At the hybrid DFT (HSE06) level, a complex of a S-on-O substitution and a Ge-on-Si substitution in alpha-quartz SiO$_2$ (space group P3$_2$21) (ground-state configuration in each charge state) (remark: the supercell may bias an open shell's anisotropy; not checked against measurements) shows a transition level above the valence band top at a hydrostatic volume change of -1.5% (+1/0) of 1.315 eV, a transition level above the valence band top at a hydrostatic volume change of +1.5% (+1/0) of 1.245 eV, a transition level above the valence band top at -2% biaxial strain in the (001) plane (+1/0) of 1.371 eV, a transition level above the valence band top at +2% biaxial strain in the (001) plane (+1/0) of 1.168 eV, a transition level above the valence band top at -1% strain under uniaxial stress along [100] in the most favourable orientation (+1/0) of 1.306 eV and a transition level above the valence band top at +1% strain under uniaxial stress along [100] in the most favourable orientation (+1/0) of 1.253 eV.